Calculated properties

Compound, Case, Method, Remark, Isotropic hyperfine coupling constant of ⁶⁷Zn [MHz], ⁶⁷Zn dipolar hyperfine coupling T (A∥ = a_iso + 2T) [MHz]
ZnO, "Te atom occupying an O lattice site (Te_O), charge +1, spin 1/2, about C1 symmetry, nucleus: Zn with 3 O at 1.93 to 1.94 Å and 1 Te at 2.53 Å, 2.53 Å from the atom with the most spin", DD-PBE0 on HSE06 geometries, the isotropic part lacks core polarization, -8.96, 3.07